According to r2SCAN meta-GGA, tetragonal IrCu$_{4}$Zn$_{5}$ (#123) has a volume per atom of 12.7 Å³/atom. At the r2SCAN meta-GGA level, Y4Mg5Ni2 (P2/m) shows a volume per atom of 24.4 Å³/atom.